AgZnNbO4 (space group I-4), -1.5% biaxial strain in the (001) plane | PET-OMat-S+D3(BJ) (machine-learned potential) | volume 16.5 Å³/atom
MnRh2Sb (space group I4/mmm) | GGA-PBEsol | volume 14.9 Å³/atom